Computed values

We ran HSE06 on the (11-20) surface of PdNi5 (P-6m2) (6.3 Å film) (remark: doubtful: it includes the strain energy of another functional's geometry) and found that its surface energy is 1.29 J m-2. We ran MACE-MPA-0 (machine-learned potential) on Ti5FeN6 (010) (C2/m) (8.9 Å film) (remark: not the ground state) and found that its surface energy is 2.28 J m-2. When Hf2IrCo2 (101) (P4/mbm) (9.1 Å film) is calculated with LDA (remark: doubtful: it includes the strain energy of another functional's geometry), the surface energy is 2.65 J m-2. When Hf2ZrTiN2 (010) (Amm2) (15.0 Å film) is calculated with PBEsol, the surface energy is 2.48 J m-2. We ran r2SCAN+SOC on TaW2Mo (010) (Imm2) (11.2 Å film) and found that its surface energy is 3.24 J m-2. When the (10-10) surface of Sc3Pt2Ag3 (P-62m) (12.5 Å film) is calculated with r2SCAN, the surface energy is 1.77 J m-2. We ran r2SCAN on LuBiO4 (001) (P2/c) (10.8 Å film) (remark: doubtful: it includes the strain energy of another functional's geometry) and found that its surface energy is 1.21 J m-2. When MgY5Sc4 (101) (P4/mmm) (10.2 Å film) is calculated with SG4 (remark: doubtful: it includes the strain energy of another functional's geometry), the surface energy is 1.18 J m-2. We ran r2SCAN on Sr5Ga2 (100) (C2/c) (9.0 Å film) and found that its surface energy is 0.46 J m-2. When lead titanium oxide (010) (C2/m) (3.8 Å film) is calculated with r2SCAN, the surface energy is 0.39 J m-2. When potassium manganese trifluoride (001) (P2_1/m) (8.8 Å film) is calculated with PBEsol (remark: not the ground state), the surface energy is 0.42 J m-2. We ran PBEsol on YCo2Ga2 (100) (I4/mmm) (6.0 Å film) and found that its surface energy is 2.03 J m-2. When Rh4Co (110) (I4/m) (4.2 Å film) is calculated with HSE06 (remark: doubtful: it includes the strain energy of another functional's geometry), the surface energy is 2.18 J m-2. We ran PET-MAD-S 1.6+D3(BJ) (machine-learned potential) on ordered Cd0.4Zn0.6Se (100) (I-4m2) (4.1 Å film) and found that its surface energy is 0.46 J m-2. We ran optB86b-vdW on lanthanum monoantimonide (110) (P4/mmm) (8.8 Å film) and found that its surface energy is 0.89 J m-2. We ran PBEsol on ZrAu2Al (10-10) (P6_3/mmc) (11.5 Å film) and found that its surface energy is 1.93 J m-2. We ran MEAM (force field) on the (100) surface of Fe8Co (I4/mmm) (8.4 Å film) and found that its surface energy is 2.48 J m-2. When TiNi4Al5 (110) (P4/mmm) (8.1 Å film) is calculated with HSE06 (remark: doubtful: it includes the strain energy of another functional's geometry), the surface energy is 1.80 J m-2. When CaAg2Ga (10-10) (R-3m) (7.8 Å film) is calculated with HISS (remark: doubtful: it includes the strain energy of another functional's geometry), the surface energy is 0.79 J m-2. We ran r2SCAN+rVV10 on LaScAl2O6 (100) (Imm2) (10.6 Å film) (remark: doubtful: it includes the strain energy of another functional's geometry) and found that its surface energy is 1.56 J m-2. We ran HSE12s on Pt2PdTe6 (11-20) (P-31m) (10.5 Å film) (remark: doubtful: it includes the strain energy of another functional's geometry) and found that its surface energy is 0.48 J m-2. When K2NaI3 (100) (Immm) (9.5 Å film) is calculated with PET-OMat-S (machine-learned potential), the surface energy is 0.16 J m-2. When CuClI (100) (P-1) (8.1 Å film) is calculated with r2SCAN, the surface energy is 0.27 J m-2. When the (001) surface of MnP-type FeAs (Pnma) (5.9 Å film) is calculated with BEEF-vdW (remark: not the ground state; doubtful: it includes the strain energy of another functional's geometry), the surface energy is 1.35 J m-2. We ran MACE-MPA-0 (machine-learned potential) on Sn2AsTe (11-20) (R-3m) (6.3 Å film) and found that its surface energy is 0.37 J m-2. When Ti6CSb2 (111) (Fm-3m) (19.1 Å film) is calculated with HSE06 (remark: doubtful: it includes the strain energy of another functional's geometry), the surface energy is 1.41 J m-2. When PdAg4Sn (010) (C2/m) (4.3 Å film) is calculated with HSE06 (remark: doubtful: it includes the strain energy of another functional's geometry), the surface energy is 0.79 J m-2. When Y2Rh2Zn (010) (C2/c) (5.3 Å film) is calculated with r2SCAN, the surface energy is 1.40 J m-2. When the (11-20) surface of SnGe4S2Se3 (R3m) (7.8 Å film) is calculated with LDA (remark: doubtful: it includes the strain energy of another functional's geometry), the surface energy is 0.41 J m-2. We ran MACE-MPA-0 (machine-learned potential) on Y2HfRh2 (100) (P4/mbm) (13.9 Å film) and found that its surface energy is 1.37 J m-2. When LiSrBi (100) (P4/nmm) (7.2 Å film) is calculated with PBEsol+D3 (remark: doubtful: it includes the strain energy of another functional's geometry), the surface energy is 0.89 J m-2. We ran PBEsol on Zr2TiVN4 (11-20) (R3m) (6.2 Å film) and found that its surface energy is 2.61 J m-2.